isolated Ir adatom at the B-type step (triangular microfacet) on Cu(111)
functional: r²SCAN+rVV10
remark: this method missed its lab check on metal adatoms; one such structure, met by chance
E<sub>ad</sub> from the free atom, after surface incorporation or rearrangement: -6.458 eV